Calculated properties

Mg1 O3 Ti1 (#63) was studied in r²SCAN, where its enthalpy of formation equals -3.11 eV atom⁻¹. Experimentally, Mg1 O3 Ti1 (R-3) has a formation enthalpy of -1576.2 kJ/mol. Ca1 Ga4 P4 S1 (#160) was studied in HSE06 (remark: doubtful: it includes the strain energy of another functional's geometry), where its enthalpy of formation equals -0.72 eV atom⁻¹. Ga2AlBSb4 (R3m) was studied in r²SCAN, where its enthalpy of formation equals 0.02 eV atom⁻¹. Li2YBiTe4 (P2/m) was studied in r²SCAN, where its enthalpy of formation equals -1.07 eV atom⁻¹. stannite-type Cu₂ZnGeSe₄ was studied in PET-OMat-S (machine-learned potential), where its enthalpy of formation equals -0.36 eV atom⁻¹. Within SevenNet-l3i5 (machine-learned potential), La3Y2Ta2O12 (Cm) is found to have an enthalpy of formation of -3.30 eV atom⁻¹. HfCu3S4 (P-43m) was studied in r2SCAN-L, where its enthalpy of formation equals -0.70 eV atom⁻¹. Within MS-PBEl, Au3 In1 Sn2 (#187) (remark: doubtful: it relaxed to a cell whose proportions differ from the given one's by over 8%) is found to have an enthalpy of formation of 0.01 eV atom⁻¹. Within WC, Cu1 Ga1 Se2 (#121) is found to have an enthalpy of formation of -0.32 eV atom⁻¹. Experimentally, Cu1 Ga1 Se2 (I-42d) has a formation enthalpy of -316.6 kJ/mol. Br2 Hg1 I2 Li2 (#1) was studied in PET-OMat-S (machine-learned potential), where its enthalpy of formation equals -1.08 eV atom⁻¹. Within OFR2, B1 C1 Hf1 Zr1 (#123) is found to have an enthalpy of formation of -0.76 eV atom⁻¹. Au2 Ca1 Ge2 Y1 (#164) was studied in SG4, where its enthalpy of formation equals -0.78 eV atom⁻¹.